DFT results

loss of one N atom from adsorbed NHN to the Rh(211) surface, leaving NH* and N* by harmonic transition-state theory on RPBE//rev-vdW-DF2 -> log10 of the forward rate constant in s⁻¹ (200 °C) 8.6, log10 of the forward rate constant in s⁻¹ (300 °C) 9.4, log10 of the forward rate constant in s⁻¹ (400 °C) 10.0, log10 of the backward rate constant in s⁻¹ (300 °C, per site at unit coverages) 0.0
loss of one H atom from adsorbed CHCCHCCHCHO to the Ru(0001) surface, leaving CHCCHCCHCO* and H* by harmonic transition-state theory on RPBE//rev-vdW-DF2 -> log10 of the forward rate constant in s⁻¹ (200 °C) 12.9, log10 of the forward rate constant in s⁻¹ (300 °C) 12.9, log10 of the forward rate constant in s⁻¹ (400 °C) 13.0, log10 of the backward rate constant in s⁻¹ (300 °C, per site at unit coverages) 8.4, log10 of the reaction probability per collision from the gas (300 °C) 0.0
cyclo[C(CH₂CH₃)(SiCl₃)CHCHCHCH]* ⟶ cyclo[C(CH₂CH₃)(SiCl₂)CHCHCHCH]* + Cl* on NiSi₂(111) with Si termination by harmonic transition-state theory on optB88-vdW//rev-vdW-DF2 (remark: the same calculation in rev-vdW-DF2 missed its lab check on barriers) -> log10 of the forward rate constant in s⁻¹ (200 °C) 0.3, log10 of the forward rate constant in s⁻¹ (300 °C) 2.6, log10 of the forward rate constant in s⁻¹ (400 °C) 4.2, log10 of the backward rate constant in s⁻¹ (300 °C, per site at unit coverages) -4.8, log10 of the reaction probability per collision from the gas (300 °C) -7.7
reaction RhCp(CO)* → Rh(Cp)* + CO* on Si-terminated MnP-type RhSi(011) (axes b < a < c) by harmonic transition-state theory on RPBE//rev-vdW-DF2 -> log10 of the forward rate constant in s⁻¹ (200 °C) 12.8, log10 of the forward rate constant in s⁻¹ (300 °C) 12.7, log10 of the forward rate constant in s⁻¹ (400 °C) 12.7, log10 of the backward rate constant in s⁻¹ (300 °C, per site at unit coverages) 10.4
the reaction MoO2Cl* → MoOCl* + O* on Mo(110) precovered with 8.0 O per nm², 1.12 nm² cell by harmonic transition-state theory on r²SCAN+rVV10//rev-vdW-DF2 (remark: the same calculation in rev-vdW-DF2 missed its lab check on clean surfaces' barriers; the layer rearranges into a higher form than its reference, and a lower one may exist; the barrier may be too high, as the path starts above the reactants' lowest state; the saddle has no imaginary mode on a rigid slab) -> log10 of the forward rate constant in s⁻¹ (200 °C) 6.7, log10 of the forward rate constant in s⁻¹ (300 °C) 7.8, log10 of the forward rate constant in s⁻¹ (400 °C) 8.5
the reaction CH3C(N)NC(CH)O* → CH3C(N)N* + CHCO* on Cu(111) by harmonic transition-state theory on rev-vdW-DF2 (remark: this method missed its lab check on barriers) -> log10 of the forward rate constant in s⁻¹ (200 °C) 3.5, log10 of the forward rate constant in s⁻¹ (300 °C) 5.3, log10 of the forward rate constant in s⁻¹ (400 °C) 6.6, log10 of the backward rate constant in s⁻¹ (300 °C, per site at unit coverages) 9.8
splitting of chemisorbed SiI₃N(CH₃)₂ into adsorbed SiI₂N(CH₃)₂ and an iodine adatom on Si-terminated MoSi₂(112) with the tetragonal structure by harmonic transition-state theory on rev-vdW-DF2 (remark: this method missed its lab check on barriers) -> log10 of the forward rate constant in s⁻¹ (200 °C) 10.7, log10 of the forward rate constant in s⁻¹ (300 °C) 11.1, log10 of the forward rate constant in s⁻¹ (400 °C) 11.3, log10 of the backward rate constant in s⁻¹ (300 °C, per site at unit coverages) -3.5, log10 of the reaction probability per collision from the gas (300 °C) 0.0
Ni(CO)₃* → Ni(CO)₂* + CO* on Ni/Si-terminated NiSi(111) by harmonic transition-state theory on rev-vdW-DF2 (remark: this method missed its lab check on barriers) -> log10 of the forward rate constant in s⁻¹ (200 °C) 12.5, log10 of the forward rate constant in s⁻¹ (300 °C) 12.5, log10 of the forward rate constant in s⁻¹ (400 °C) 12.5, log10 of the backward rate constant in s⁻¹ (300 °C, per site at unit coverages) 9.1
the reaction Ir(EtCp)(cod)* → Ir(cyclo[C(CHCH3)CHCHCHCH])(cod)* + H* on Ir(111) precovered with 7.4 O per nm², 1.61 nm² cell, cod: 1,5-cyclooctadiene by harmonic transition-state theory on rev-vdW-DF2 (remark: this method missed its lab check on clean surfaces' barriers; includes a transfer of charge that depends on the cell, and is probably overstated; may be too fast, as any rise to the separated fragments isn't counted) -> log10 of the forward rate constant in s⁻¹ (200 °C) 0.3, log10 of the forward rate constant in s⁻¹ (300 °C) 2.5, log10 of the forward rate constant in s⁻¹ (400 °C) 4.0
reaction Al(iPr-amd)I* → AlI* + iPr-amd* on Al/Co-terminated CoAl(110), iPr-amd: N,N'-diisopropylacetamidinate by harmonic transition-state theory on RPBE//rev-vdW-DF2 (remark: a bond is so stretched that an adsorbate may be little more than its pieces; the program warned about an electronic state; the barrier may be far too high, as the path may not begin at the reactant's lowest pose) -> log10 of the forward rate constant in s⁻¹ (200 °C) -12.9, log10 of the forward rate constant in s⁻¹ (300 °C) -8.8, log10 of the forward rate constant in s⁻¹ (400 °C) -5.9
reaction Al(CH3)(Cp)* → Al(CH3)* + (Cp)* on Al/Ni-terminated NiAl(110) by harmonic transition-state theory on RPBE//rev-vdW-DF2 (remark: the saddle is mainly another motion than the bond's breaking) -> log10 of the forward rate constant in s⁻¹ (200 °C) 7.2, log10 of the forward rate constant in s⁻¹ (300 °C) 8.0, log10 of the forward rate constant in s⁻¹ (400 °C) 8.5, log10 of the backward rate constant in s⁻¹ (300 °C, per site at unit coverages) 9.4
reaction Ti(N(CH3)2)3(Cp)* → Ti(N(CH3)2)2(Cp)* + N(CH3)2* on Si-terminated C54-TiSi2(111) by harmonic transition-state theory on optB88-vdW//rev-vdW-DF2 (remark: the same calculation in rev-vdW-DF2 missed its lab check on barriers) -> log10 of the forward rate constant in s⁻¹ (200 °C) 4.9, log10 of the forward rate constant in s⁻¹ (300 °C) 6.3, log10 of the forward rate constant in s⁻¹ (400 °C) 7.3, log10 of the backward rate constant in s⁻¹ (300 °C, per site at unit coverages) 0.6, log10 of the reaction probability per collision from the gas (300 °C) -2.8
reaction Sc(Cp)* → Sc(cyclo[CCHCHCHCH])* + H* on Al/Sc-terminated Al3Sc(111) precovered with 13.8 Al per nm², supercell area of 1.16 nm² by harmonic transition-state theory on optB88-vdW//rev-vdW-DF2 (remark: the same calculation in rev-vdW-DF2 missed its lab check on clean surfaces' barriers) -> log10 of the forward rate constant in s⁻¹ (200 °C) -3.6, log10 of the forward rate constant in s⁻¹ (300 °C) -0.8, log10 of the forward rate constant in s⁻¹ (400 °C) 1.2
reaction iPr-dad* → CH3CH(CH2)NCHCHNCH(CH3)CH3* + H* on Ni-terminated δ-Ni2Si(100) (axes b < a < c), iPr-dad: 1,4-diisopropyl-1,4-diazabutadiene by harmonic transition-state theory on r²SCAN+rVV10//rev-vdW-DF2 (remark: the same calculation in rev-vdW-DF2 missed its lab check on barriers) -> log10 of the forward rate constant in s⁻¹ (200 °C) -1.0, log10 of the forward rate constant in s⁻¹ (300 °C) 1.3, log10 of the forward rate constant in s⁻¹ (400 °C) 2.9, log10 of the backward rate constant in s⁻¹ (300 °C, per site at unit coverages) 7.2, log10 of the reaction probability per collision from the gas (300 °C) 0.0
CH₃C* → CH₂C* + H* on Co/Si-terminated CoSi(100) by harmonic transition-state theory on RPBE//rev-vdW-DF2 -> log10 of the forward rate constant in s⁻¹ (200 °C) 4.6, log10 of the forward rate constant in s⁻¹ (300 °C) 5.9, log10 of the forward rate constant in s⁻¹ (400 °C) 6.9, log10 of the backward rate constant in s⁻¹ (300 °C, per site at unit coverages) 9.1
the reaction Ta((CH3)3CN)(N(CH3)2)3(NH)* → Ta((CH3)3CN)(N(CH3)2)3* + NH* on N-terminated ε-TaN(10-11) by harmonic transition-state theory on optB88-vdW//rev-vdW-DF2 (remark: the same calculation in rev-vdW-DF2 missed its lab check on barriers; the saddle has no imaginary mode on a rigid slab; the barrier may be too low, as DFT didn't follow the whole path) -> log10 of the forward rate constant in s⁻¹ (200 °C) 10.0, log10 of the forward rate constant in s⁻¹ (300 °C) 10.3, log10 of the forward rate constant in s⁻¹ (400 °C) 10.6, log10 of the backward rate constant in s⁻¹ (300 °C, per site at unit coverages) 5.1